Relaxed structures from a DFT study of interstitial H near the interface of orthorhombic Hf0.5Zr0.5O2(100) on amorphous Al2O3

They can include metastable forms and reference structures, such as a clean host or a free molecule. Learned potentials proposed many of the starting structures, and made any amorphous part.

A periodic cell (Al54HHf25O181Zr25, charge +1), relaxed in r2SCAN:
286
Lattice="11.3069 0 0 0.0483 11.343 0 0 0 24.4208" pbc="T T T"
O 6.227 1.474 0.127
O 1.344 3.397 0.146
O 7.018 3.903 0.096
O 8.489 6.248 0.07
O 3.583 8.186 0.113
O 4.463 10.743 0.094
O 6.813 8.61 0.301
O 10.063 10.064 0.316
O 4.515 4.23 0.376
O 8.922 2.187 0.45
O 11.044 6.455 0.504
O 1.784 10.98 0.547
Zr 6.419 10.917 0.936
Zr 4.094 6.377 1.05
Zr 1.893 1.655 1.145
Zr 8.805 4.301 1.123
Zr 11.11 8.341 1.214
Hf 1.031 5.052 1.414
Hf 9.847 0.614 1.542
Hf 5.533 2.889 1.536
Hf 3.245 9.715 1.47
Hf 7.627 7.327 1.598
O 3.758 1.725 1.863
O 10.591 3.993 2.029
O 5.994 6.193 2.013
O 1.546 8.554 2.048
O 8.175 10.881 1.958
O 9.463 7.951 2.431
O 0.4 1.129 2.489
O 2.759 5.611 2.514
O 5.073 10.161 2.496
O 7.32 3.385 2.582
O 3.857 7.952 2.718
O 6.057 1.161 2.766
O 1.6 3.384 2.764
O 8.384 5.67 2.777
O 10.593 10.267 2.815
O 0.353 6.366 3.086
O 9.37 1.713 3.209
O 4.88 3.947 3.223
O 7.125 8.544 3.212
O 2.63 10.874 3.151
Zr 4.328 0.601 3.762
Zr 11.122 2.873 3.777
Zr 6.583 5.113 3.816
Zr 2.102 7.404 3.79
Zr 8.844 9.687 3.766
Hf 7.543 1.835 4.109
Hf 3.056 4.07 4.109
Hf 9.885 6.353 4.104
Hf 5.308 8.64 4.101
Hf 0.801 10.885 4.102
O 3.157 2.008 4.62
O 5.407 6.569 4.617
O 0.916 8.837 4.63
O 9.986 4.325 4.65
O 7.716 11.11 4.651
O 0.13 1.269 5.13
O 2.398 5.805 5.122
O 9.216 8.089 5.111
O 6.914 3.552 5.186
O 4.676 10.37 5.151
O 5.796 1.292 5.398
O 1.294 3.538 5.397
O 8.081 5.832 5.363
O 3.547 8.107 5.375
O 10.347 10.364 5.414
O 8.83 2.022 5.834
O 4.308 4.265 5.846
O 11.122 6.546 5.816
O 6.583 8.82 5.835
O 2.073 11.065 5.843
Zr 1.942 1.779 6.415
Zr 8.731 4.089 6.422
Zr 4.221 6.342 6.404
Zr 11.004 8.622 6.415
Zr 6.499 10.887 6.42
Hf 9.972 0.612 6.734
Hf 0.962 5.124 6.734
Hf 7.761 7.413 6.72
Hf 5.483 2.87 6.757
Hf 3.256 9.681 6.756
O 6.076 6.229 7.226
O 3.778 1.698 7.298
O 10.573 3.97 7.297
O 1.538 8.557 7.284
O 8.318 10.802 7.311
O 0.449 1.101 7.744
O 2.735 5.648 7.714
O 7.26 3.398 7.776
O 9.528 7.939 7.775
O 5.047 10.187 7.824
O 6.144 1.141 8.046
O 8.447 5.667 7.989
O 3.904 7.942 8.002
O 10.653 10.194 8.024
O 1.607 3.381 8.054
O 9.396 1.748 8.487
O 4.893 3.967 8.494
O 0.377 6.272 8.455
O 7.166 8.49 8.465
O 2.681 10.79 8.504
Zr 6.621 5.155 9.025
Zr 2.124 7.375 9.018
Zr 4.386 0.573 9.062
Zr 11.103 2.856 9.064
Zr 8.846 9.705 9.095
Hf 0.821 10.817 9.306
Hf 7.6 1.852 9.428
Hf 3.094 4.001 9.373
Hf 9.886 6.389 9.36
Hf 5.384 8.576 9.414
O 5.367 6.532 9.826
O 3.184 1.962 9.935
O 0.929 8.804 9.91
O 10.055 4.36 9.991
O 7.711 11.17 9.971
O 0.185 1.186 10.323
O 2.435 5.724 10.253
O 6.995 3.583 10.376
O 9.305 8.11 10.429
O 4.739 10.328 10.527
O 8.059 5.889 10.552
O 10.305 10.433 10.633
O 5.735 1.345 10.717
O 1.303 3.473 10.729
O 3.524 8.06 10.67
O 6.787 8.893 11.013
O 8.884 2.021 11.169
O 4.354 4.232 11.216
O 11.123 6.604 11.186
O 2.105 10.909 11.195
Zr 1.883 1.549 11.548
Zr 4.107 6.274 11.649
Zr 8.629 4.169 11.667
Zr 11.069 8.758 11.657
Zr 6.523 10.867 11.713
Hf 0.811 5.056 11.897
Hf 7.889 7.426 11.97
Hf 3.399 9.543 12.118
Hf 10.014 0.62 12.176
Hf 5.351 2.752 12.205
O 5.915 6.837 12.352
O 10.461 4.122 12.661
O 2.355 5.937 12.746
O 8.45 10.686 12.706
O 3.44 1.983 12.757
O 1.515 8.546 12.794
O 0.393 1.638 12.952
O 7.101 3.412 12.983
O 8.34 5.725 13.11
O 9.688 8.096 13.146
O 11.118 10.366 13.121
O 6.127 0.935 13.22
O 5.213 9.804 13.199
O 3.823 7.716 13.44
O 7.396 8.274 13.84
O 9.423 1.982 13.916
O 1.377 3.879 13.915
Al 5.635 7.822 13.894
O 2.878 10.468 13.897
Al 10.972 2.982 13.954
O 4.425 3.842 14.106
Al 2.114 7.18 14.056
Al 8.687 9.523 14.084
Al 2.914 2.923 14.176
Al 1.208 9.941 14.193
Al 7.915 2.74 14.374
O 0.322 6.385 14.483
Al 7.694 5.758 14.748
Al 6.414 0.349 14.847
O 5.948 6.11 14.822
Al 10.194 7.375 14.756
Al 4.223 9.974 15.006
Al 4.486 5.196 15.192
O 1.59 8.451 15.292
O 7.801 10.578 15.268
O 8.091 4.159 15.427
Al 0.979 4.97 15.405
O 2.769 5.839 15.366
O 10.045 9.075 15.418
O 6.992 1.834 15.516
O 5.266 8.541 15.492
O 2.403 2.118 15.551
O 10.815 3.88 15.591
O 0.791 11.011 15.634
O 8.927 6.618 15.748
O 5.085 11.334 15.818
Al 1.713 0.916 16.501
O 3.238 9.973 16.527
Al 9.38 4.006 16.647
Al 11.032 10.001 16.584
O 4.449 4.881 16.944
Al 2.222 8.665 16.947
Al 6.123 8.159 16.99
Al 8.229 10.321 16.962
Al 7.336 1.989 17.208
O 1.18 5.231 17.23
O 9.086 2.347 17.266
O 7.866 8.643 17.315
Al 2.935 5.678 17.465
O 6.629 6.477 17.491
O 9.833 10.94 17.451
Al 4.366 11 17.5
O 0.521 1.435 17.732
Al 8.586 6.915 17.663
O 7.302 0.297 17.776
O 3.094 7.401 17.769
O 0.733 9.209 17.811
O 2.848 0.682 17.863
O 6.453 3.211 17.948
Al 5.932 4.843 17.899
O 5.351 9.416 17.92
O 8.998 5.09 17.987
Al 10.162 1.254 18.162
O 10.361 7.172 18.229
Al 0.24 5.873 18.593
O 5.063 0.18 19.089
Al 1.693 1.137 19.166
O 3.12 5.374 19.299
Al 0.049 8.366 19.28
Al 6.942 0.082 19.5
O 1.216 7.029 19.495
O 8.063 6.871 19.646
Al 5.005 9.31 19.62
O 10.185 2.139 19.747
O 1.675 2.884 19.748
O 5.864 4.97 19.671
Al 3.058 7.285 19.749
O 10.854 4.774 19.797
O 3.217 9.244 19.825
Al 9.053 5.14 19.903
O 4.981 7.541 19.876
O 0.567 11.246 19.943
O 8.773 0.182 20.071
Al 6.352 6.548 20.138
O 9.821 8.957 20.104
Al 3.065 3.904 20.236
O 6.8 1.638 20.344
O 4.457 2.842 20.304
O 8.115 3.729 20.34
Al 0.077 3.218 20.408
O 6.518 9.957 20.368
O 2.786 0.596 20.536
Al 4.485 1.085 20.478
Al 6.271 3.389 20.457
Al 8.593 1.985 20.634
Al 10.303 10.643 20.605
Al 2.07 10.287 20.734
O 0.81 9 20.939
Al 8.907 7.775 21.134
O 9.228 6.008 21.585
O 2.951 7.211 21.791
O 2.551 4.297 21.948
H 7.719 5.988 21.902
O 6.759 6.329 21.877
O 5.051 0.255 21.979
O 0.207 2.789 22.123
Al 6.371 10.215 22.125
O 7.755 8.708 22.192
O 6.181 3.451 22.299
O 8.74 2.056 22.398
O 0.437 6.329 22.421
Al 0.349 8.1 22.364
O 2.766 10.12 22.419
O 10.366 10.662 22.362
O 5.254 8.846 22.456
Al 2.112 5.897 22.639
O 9.925 8.053 22.792
Al 3.561 8.556 22.804
Al 1.8 2.976 22.912
Al 3.667 0.139 23.104
Al 6.442 7.692 23.152
Al 9.016 9.72 23.223
Al 10.044 6.042 23.299
O 2.739 1.595 23.398
Al 10.18 2.494 23.419
O 7.508 10.8 23.421
Al 7.338 2.408 23.483
Al 5.729 4.657 23.534
O 9.952 4.263 23.758
O 5.374 6.373 23.794
O 0.827 8.933 23.811
Al 0.306 10.7 23.82
O 11.125 1.108 24.242
O 2.357 5.835 24.373

A periodic cell (Al54HHf25O181Zr25, net moment 1 μB), relaxed in r2SCAN:
286
Lattice="11.3069 0 0 0.0483 11.343 0 0 0 24.4208" pbc="T T T"
O 6.237 1.461 0.139
O 1.354 3.408 0.143
O 7.038 3.866 0.149
O 8.508 6.227 0.088
O 3.614 8.18 0.11
O 4.465 10.752 0.104
O 6.838 8.617 0.286
O 10.08 10.072 0.318
O 8.93 2.175 0.44
O 4.529 4.232 0.413
O 11.063 6.447 0.499
O 1.8 10.989 0.548
Zr 6.43 10.905 0.947
Zr 1.908 1.668 1.148
Zr 8.833 4.307 1.135
Zr 4.118 6.377 1.052
Zr 11.12 8.332 1.204
Hf 1.052 5.06 1.411
Hf 9.868 0.61 1.549
Hf 3.256 9.714 1.477
Hf 5.557 2.872 1.57
Hf 7.636 7.326 1.59
O 3.77 1.724 1.871
O 10.615 3.986 2.024
O 6.007 6.193 2.012
O 1.559 8.547 2.036
O 8.19 10.883 1.951
O 9.476 7.952 2.422
O 0.423 1.132 2.491
O 2.785 5.617 2.503
O 5.087 10.158 2.497
O 7.344 3.38 2.607
O 3.873 7.953 2.716
O 6.072 1.153 2.772
O 1.619 3.391 2.762
O 8.397 5.674 2.782
O 10.605 10.272 2.815
O 0.369 6.362 3.084
O 9.389 1.712 3.207
O 4.901 3.945 3.234
O 7.138 8.545 3.203
O 2.647 10.862 3.154
Zr 4.341 0.596 3.776
Zr 11.143 2.874 3.786
Zr 6.604 5.113 3.832
Zr 2.119 7.406 3.793
Zr 8.859 9.686 3.77
Hf 7.564 1.836 4.124
Hf 3.074 4.068 4.117
Hf 9.901 6.354 4.111
Hf 5.326 8.637 4.11
Hf 0.815 10.886 4.108
O 3.169 2.007 4.617
O 9.999 4.325 4.645
O 5.422 6.568 4.615
O 0.929 8.835 4.622
O 7.73 11.108 4.644
O 0.145 1.271 5.129
O 2.411 5.806 5.114
O 9.231 8.091 5.109
O 6.927 3.554 5.194
O 4.692 10.368 5.155
O 5.809 1.293 5.389
O 1.312 3.538 5.398
O 8.099 5.835 5.369
O 3.562 8.106 5.373
O 10.368 10.365 5.407
O 8.848 2.023 5.829
O 4.319 4.264 5.848
O 11.136 6.546 5.813
O 6.601 8.818 5.828
O 2.087 11.063 5.839
Zr 1.964 1.778 6.431
Zr 8.743 4.091 6.434
Zr 4.228 6.342 6.411
Zr 11.017 8.624 6.42
Zr 6.516 10.893 6.431
Hf 9.993 0.612 6.737
Hf 0.972 5.123 6.742
Hf 7.769 7.418 6.734
Hf 5.492 2.862 6.769
Hf 3.264 9.68 6.769
O 6.085 6.235 7.227
O 3.798 1.695 7.296
O 10.587 3.973 7.291
O 1.551 8.54 7.273
O 8.349 10.791 7.285
O 0.466 1.105 7.743
O 2.741 5.654 7.708
O 7.27 3.405 7.773
O 9.543 7.938 7.774
O 5.065 10.177 7.823
O 6.188 1.133 8.015
O 8.457 5.67 7.996
O 3.912 7.938 8.005
O 10.679 10.195 8.013
O 1.619 3.383 8.056
O 9.409 1.764 8.47
O 4.902 3.973 8.494
O 0.379 6.267 8.456
O 7.168 8.499 8.465
O 2.681 10.771 8.496
Zr 6.627 5.16 9.03
Zr 2.131 7.364 9.023
Zr 4.428 0.542 9.084
Zr 11.116 2.854 9.07
Zr 8.866 9.715 9.092
Hf 0.84 10.809 9.316
Hf 7.617 1.852 9.422
Hf 3.111 3.969 9.396
Hf 9.892 6.4 9.37
Hf 5.384 8.575 9.428
O 5.375 6.532 9.841
O 3.178 1.94 9.944
O 0.917 8.784 9.9
O 7.76 11.182 9.944
O 10.071 4.372 9.993
O 0.182 1.185 10.315
O 2.43 5.703 10.251
O 7.022 3.595 10.36
O 9.292 8.118 10.44
O 8.063 5.897 10.559
O 4.644 10.301 10.565
O 10.321 10.431 10.636
O 5.732 1.391 10.691
O 1.3 3.461 10.73
O 3.507 8.031 10.679
O 6.76 8.886 11.018
O 8.904 2.041 11.16
O 4.353 4.229 11.216
O 11.118 6.608 11.188
O 2.056 10.88 11.214
Zr 1.884 1.53 11.548
Zr 8.633 4.17 11.659
Zr 4.098 6.262 11.662
Zr 11.068 8.761 11.658
Zr 6.49 10.869 11.665
Hf 0.804 5.049 11.881
Hf 7.877 7.429 11.978
Hf 3.397 9.532 12.13
Hf 10.005 0.614 12.17
Hf 5.348 2.728 12.21
O 5.907 6.829 12.386
O 10.458 4.13 12.664
O 2.33 5.939 12.747
O 8.455 10.699 12.711
O 3.428 1.995 12.766
O 1.503 8.541 12.805
O 0.384 1.638 12.953
O 7.1 3.418 12.976
O 8.343 5.73 13.117
O 11.103 10.363 13.132
O 6.071 0.951 13.204
O 9.679 8.101 13.151
O 5.197 9.779 13.274
O 3.81 7.693 13.454
O 9.42 1.989 13.915
Al 10.965 2.98 13.949
O 1.361 3.889 13.923
Al 5.622 7.861 13.902
O 7.392 8.27 13.856
O 2.86 10.488 13.899
O 4.401 3.878 14.099
Al 2.091 7.186 14.058
Al 8.675 9.535 14.074
Al 2.902 2.938 14.175
Al 1.197 9.954 14.189
Al 7.913 2.744 14.363
O 0.298 6.397 14.506
Al 7.689 5.756 14.742
Al 6.397 0.333 14.805
Al 10.169 7.383 14.761
O 5.958 6.124 14.897
Al 4.212 9.989 15
Al 4.467 5.222 15.185
O 1.571 8.469 15.293
O 7.773 10.562 15.269
O 8.078 4.157 15.43
Al 0.953 4.973 15.406
O 2.746 5.856 15.373
O 10.019 9.077 15.435
O 7.007 1.805 15.485
O 5.225 8.53 15.52
O 2.39 2.131 15.551
O 10.796 3.879 15.594
O 0.772 11.021 15.635
O 5.026 0.013 15.808
O 8.901 6.622 15.765
Al 1.701 0.924 16.497
O 3.222 10.008 16.528
Al 11.017 10.008 16.585
Al 9.364 4.009 16.655
O 4.405 4.862 16.927
Al 2.204 8.698 16.938
Al 6.078 8.172 17.01
Al 8.207 10.305 16.957
Al 7.332 1.966 17.176
O 1.16 5.225 17.232
O 9.073 2.347 17.274
O 7.839 8.617 17.317
Al 2.905 5.692 17.437
O 9.809 10.935 17.455
Al 4.36 11.042 17.485
O 0.504 1.429 17.734
O 6.494 6.514 17.698
Al 8.65 6.933 17.675
O 3.056 7.416 17.742
O 7.289 0.288 17.775
O 0.728 9.242 17.822
O 2.843 0.718 17.862
O 6.418 3.175 17.888
Al 5.857 4.778 17.9
O 5.356 9.482 17.905
O 8.989 5.108 17.986
Al 10.145 1.248 18.168
O 10.4 7.199 18.196
Al 0.239 5.88 18.598
O 5.043 0.205 19.1
Al 1.681 1.151 19.162
O 3.116 5.386 19.276
Al 0.056 8.38 19.289
Al 6.926 0.103 19.5
O 1.217 7.037 19.503
O 8.133 6.894 19.607
Al 4.972 9.367 19.6
O 10.184 2.141 19.75
O 1.67 2.902 19.736
O 5.858 4.954 19.66
Al 3.057 7.314 19.706
O 4.927 7.589 19.744
O 10.844 4.78 19.793
Al 6.366 6.621 19.77
O 3.187 9.286 19.812
Al 9.04 5.166 19.963
O 0.555 11.255 19.952
O 8.763 0.189 20.067
O 9.825 8.95 20.125
Al 3.059 3.925 20.225
O 4.455 2.869 20.334
O 8.115 3.73 20.339
O 6.793 1.656 20.353
Al 0.072 3.229 20.402
O 6.498 9.976 20.369
O 2.769 0.623 20.54
Al 4.468 1.113 20.488
Al 6.28 3.419 20.51
Al 8.59 1.994 20.632
Al 10.289 10.644 20.61
Al 2.052 10.313 20.741
O 0.816 9.004 20.952
Al 8.892 7.742 21.145
O 9.259 6.035 21.576
O 6.434 6.577 21.607
H 5.504 6.339 21.723
O 3.008 7.213 21.79
O 2.551 4.315 21.939
O 5.043 0.29 21.986
O 0.219 2.795 22.116
Al 6.36 10.257 22.123
O 7.763 8.707 22.188
O 6.208 3.474 22.335
O 8.756 2.052 22.395
O 0.454 6.348 22.422
Al 0.33 8.112 22.372
O 2.757 10.148 22.423
O 10.368 10.661 22.365
O 5.24 8.912 22.485
Al 2.126 5.919 22.633
O 9.921 8.057 22.841
Al 3.553 8.585 22.809
Al 1.809 2.994 22.909
Al 3.668 0.155 23.12
Al 6.454 7.735 23.102
Al 9.019 9.718 23.23
Al 10.021 6.038 23.275
O 2.751 1.617 23.402
Al 10.197 2.494 23.413
O 7.517 10.811 23.408
Al 7.39 2.379 23.531
Al 5.763 4.615 23.608
O 9.958 4.258 23.755
O 5.475 6.347 23.777
O 0.848 8.94 23.807
Al 0.319 10.705 23.824
O 11.142 1.115 24.241
O 2.387 5.838 24.364

A periodic cell (Al54HHf25O181Zr25, charge -1), relaxed in r2SCAN:
286
Lattice="11.3069 0 0 0.0483 11.343 0 0 0 24.4208" pbc="T T T"
O 7.131 3.898 0.004
O 5.972 7.151 0.006
O 1.41 3.473 0.149
O 3.555 8.231 0.05
O 4.531 10.751 0.06
O 6.252 1.528 0.203
O 4.737 4.544 0.176
O 8.549 6.167 0.223
O 8.965 2.193 0.429
O 10.133 10.283 0.436
O 1.882 11.077 0.508
O 11.115 6.415 0.601
O 7.599 9.17 0.551
Zr 4.183 6.464 0.987
Zr 6.497 10.974 1
Zr 1.928 1.728 1.133
Zr 11.049 8.363 1.116
Zr 8.849 4.316 1.152
Hf 1.115 5.103 1.427
Hf 3.253 9.753 1.436
Hf 5.576 3.014 1.475
Hf 7.506 7.347 1.483
Hf 9.917 0.723 1.589
O 3.798 1.851 1.79
O 10.662 4.011 2.021
O 1.521 8.595 2.007
O 8.201 11.198 2.131
O 5.938 6.178 2.18
O 0.468 1.188 2.511
O 7.339 3.428 2.536
O 2.857 5.683 2.492
O 9.513 7.978 2.46
O 5.105 10.221 2.478
O 3.878 8.035 2.696
O 6.027 1.271 2.785
O 1.669 3.443 2.773
O 8.375 5.736 2.795
O 10.59 10.364 2.887
O 2.659 10.923 3.129
O 4.902 3.962 3.205
O 0.421 6.329 3.169
O 7.128 8.559 3.199
O 9.446 1.872 3.257
Zr 2.115 7.455 3.747
Zr 8.856 9.704 3.736
Zr 4.346 0.65 3.754
Zr 11.183 2.953 3.79
Zr 6.611 5.157 3.837
Hf 7.587 1.825 4.064
Hf 3.107 4.13 4.1
Hf 9.892 6.416 4.069
Hf 5.33 8.67 4.097
Hf 0.829 10.927 4.103
O 3.184 2.051 4.622
O 0.945 8.875 4.635
O 10.016 4.379 4.659
O 5.435 6.62 4.674
O 7.742 11.125 4.69
O 0.167 1.31 5.138
O 2.437 5.854 5.119
O 9.224 8.129 5.123
O 4.702 10.405 5.14
O 6.958 3.539 5.159
O 5.817 1.306 5.407
O 1.336 3.583 5.403
O 8.099 5.857 5.377
O 3.561 8.149 5.371
O 10.38 10.391 5.44
O 8.849 2.032 5.848
O 4.361 4.3 5.843
O 11.13 6.588 5.834
O 6.598 8.847 5.849
O 2.11 11.098 5.845
Zr 1.966 1.812 6.41
Zr 8.757 4.1 6.399
Zr 4.236 6.382 6.399
Zr 11.022 8.645 6.409
Zr 6.522 10.909 6.418
Hf 9.994 0.631 6.728
Hf 5.514 2.882 6.737
Hf 0.972 5.163 6.716
Hf 7.776 7.433 6.717
Hf 3.276 9.704 6.747
O 6.094 6.251 7.247
O 3.803 1.714 7.301
O 10.6 3.979 7.292
O 1.557 8.585 7.298
O 8.338 10.82 7.332
O 0.473 1.111 7.739
O 2.745 5.662 7.708
O 7.277 3.412 7.763
O 9.541 7.954 7.781
O 5.061 10.197 7.825
O 1.632 3.388 8.047
O 8.47 5.672 7.985
O 3.917 7.953 8.003
O 10.672 10.2 8.03
O 6.165 1.149 8.051
O 9.417 1.757 8.496
O 4.912 3.973 8.496
O 0.392 6.282 8.463
O 7.178 8.5 8.476
O 2.701 10.802 8.511
Zr 6.639 5.157 9.011
Zr 2.141 7.376 9.015
Zr 4.411 0.576 9.057
Zr 11.127 2.859 9.051
Zr 8.866 9.706 9.087
Hf 0.841 10.805 9.298
Hf 7.622 1.843 9.426
Hf 3.113 4 9.359
Hf 9.895 6.387 9.355
Hf 5.395 8.574 9.416
O 5.374 6.527 9.83
O 3.207 1.964 9.932
O 0.941 8.793 9.917
O 10.066 4.355 9.984
O 7.718 11.158 9.982
O 2.452 5.714 10.244
O 0.206 1.172 10.303
O 7.016 3.573 10.361
O 9.305 8.1 10.429
O 8.066 5.877 10.542
O 4.747 10.323 10.53
O 10.317 10.415 10.625
O 5.745 1.336 10.726
O 1.312 3.461 10.712
O 3.532 8.054 10.68
O 6.771 8.869 11.025
O 8.893 1.999 11.166
O 4.36 4.212 11.237
O 11.124 6.585 11.19
O 2.119 10.893 11.2
Zr 1.901 1.535 11.524
Zr 4.112 6.261 11.647
Zr 8.635 4.152 11.652
Zr 11.071 8.731 11.655
Zr 6.524 10.846 11.719
Hf 0.819 5.031 11.893
Hf 7.885 7.404 11.97
Hf 3.404 9.53 12.139
Hf 10.013 0.577 12.162
Hf 5.351 2.724 12.222
O 5.915 6.797 12.36
O 10.467 4.07 12.638
O 2.359 5.936 12.727
O 8.455 10.648 12.699
O 3.454 1.916 12.761
O 1.515 8.513 12.802
O 0.414 1.565 12.924
O 7.111 3.378 12.981
O 8.33 5.686 13.098
O 9.676 8.056 13.127
O 11.114 10.323 13.114
O 6.143 0.909 13.226
O 5.199 9.809 13.219
O 3.832 7.694 13.467
O 1.413 3.839 13.817
O 7.374 8.262 13.81
O 9.442 1.902 13.875
Al 11.006 2.903 13.892
Al 5.645 7.74 13.929
O 2.863 10.417 13.927
O 4.425 3.758 14.142
Al 2.109 7.142 14.062
Al 8.682 9.481 14.081
Al 2.906 2.855 14.171
Al 1.189 9.892 14.207
Al 7.937 2.659 14.343
O 0.296 6.312 14.454
Al 10.174 7.321 14.736
Al 7.699 5.65 14.75
O 5.942 6.013 14.802
Al 6.395 0.293 14.856
Al 4.222 9.91 15.025
Al 4.464 5.131 15.213
O 2.746 5.776 15.332
O 1.552 8.395 15.303
O 7.781 10.516 15.261
O 8.206 4.064 15.396
Al 0.987 4.898 15.37
O 10.04 9.024 15.39
O 7.003 1.781 15.494
O 2.306 2.092 15.538
O 10.918 3.696 15.514
O 5.285 8.478 15.524
O 0.757 10.948 15.64
O 8.86 6.623 15.684
O 5.065 11.285 15.831
Al 1.611 0.894 16.506
O 3.248 9.887 16.542
Al 9.525 3.801 16.59
Al 11.01 9.918 16.602
O 4.392 4.849 16.966
Al 6.106 8.094 17.049
Al 2.182 8.623 16.965
Al 8.203 10.237 16.957
Al 7.355 1.942 17.185
O 1.109 5.188 17.192
O 9.102 2.216 17.294
O 6.664 6.371 17.416
O 7.824 8.576 17.357
Al 2.844 5.623 17.492
O 9.797 10.82 17.453
Al 4.321 10.958 17.524
Al 8.607 6.795 17.618
O 7.275 0.238 17.726
O 9.56 5.08 17.737
O 2.767 0.628 17.838
O 0.417 1.355 17.751
O 3.034 7.345 17.753
O 6.521 3.231 17.86
Al 5.89 4.815 17.912
O 0.742 9.213 17.853
O 5.337 9.373 17.999
O 10.283 7.33 18.136
Al 10.077 1.079 18.33
Al 11.223 5.797 18.442
O 5.05 0.301 19.017
Al 1.6 1.121 19.144
O 3.07 5.331 19.288
Al 11.292 8.304 19.294
Al 6.868 0.089 19.431
O 1.089 6.926 19.412
O 8.123 6.515 19.544
O 1.647 2.885 19.715
O 5.822 4.86 19.679
Al 2.938 7.207 19.722
Al 4.991 9.127 19.696
O 10.201 2.216 19.759
O 4.854 7.364 19.788
O 3.191 9.208 19.847
O 8.884 0.209 19.913
O 10.789 4.867 19.986
O 0.474 11.229 19.961
Al 3.03 3.898 20.245
O 9.711 8.879 20.205
O 6.895 1.633 20.258
O 4.418 2.82 20.336
Al 6.215 6.402 20.329
Al 4.365 1.068 20.432
Al 0.081 3.281 20.42
O 8.121 3.756 20.443
Al 9.068 5.192 20.363
O 6.469 10.018 20.393
O 2.697 0.572 20.473
Al 6.27 3.313 20.482
Al 8.642 2.004 20.628
Al 2.006 10.264 20.709
Al 10.257 10.559 20.682
H 6.814 7.816 20.809
Al 8.501 7.783 20.927
O 0.727 8.977 20.931
O 9.106 6.29 21.782
O 2.929 7.227 21.76
O 4.967 0.326 21.946
O 2.467 4.38 21.917
O 0.237 2.823 22.121
O 6.107 6.009 22.133
Al 6.279 10.361 22.144
O 6.236 3.219 22.291
O 8.83 2.014 22.383
O 7.809 8.693 22.374
O 5.198 8.898 22.361
O 2.741 10.19 22.379
O 10.342 10.499 22.433
O 0.338 6.516 22.474
Al 0.102 8.296 22.459
Al 2.001 5.997 22.626
Al 6.393 7.655 22.825
Al 3.474 8.612 22.752
Al 1.812 3.046 22.91
Al 3.633 0.179 23.139
Al 5.979 4.647 23.297
O 7.448 11.001 23.324
O 2.782 1.685 23.37
Al 10.224 2.551 23.408
Al 10 6.157 23.435
Al 7.424 2.291 23.499
O 9.937 8.101 23.528
Al 8.822 9.654 23.596
O 9.978 4.309 23.733
O 0.91 9.066 23.8
Al 0.305 10.784 23.844
O 11.213 1.209 24.23
O 2.404 5.889 24.341
